Compound & Space group & System & Theory & Remark & Length of the most stretched Pt–Al bond at 17.5% tensile strain [Å] & Length of the most stretched Pt–Al bond at 20% tensile strain [Å] & Length of the most stretched Pt–Al bond at 22.5% tensile strain [Å] & Length of the most stretched Pt–Al bond at 25% tensile strain [Å] & Length of the most stretched Pt–Al bond at 27.5% tensile strain [Å] & Length of the most stretched Pt–Al bond at 30% tensile strain [Å] \\
\hline
platinum dialuminide (PtAl$_2$) & Fm$\bar{3}$m, no. 225 & fluorite structure, uniaxial tension along [111], all other stress components relaxed & r2SCAN & past the first instability in r2SCAN & 2.836 & 2.893 & 2.955 & 3.025 & 3.100 & 3.181 \\